Computed values

| crystal | space group | system | method | remark | surface energy γ [J/m2] |
|---|---|---|---|---|---|
| Hf₂MnIr intermetallic | P4/mmm, #123 | (110) face, 11.2-Å-thick slab | LDA | doubtful: it includes the strain energy of another functional's geometry | 2.85 |
| TaAu₅ intermetallic | P4/mmm, #123 | (110) face, 4.1-Å-thick slab | r2SCAN+SOC | doubtful: it includes the strain energy of another functional's geometry | 1.41 |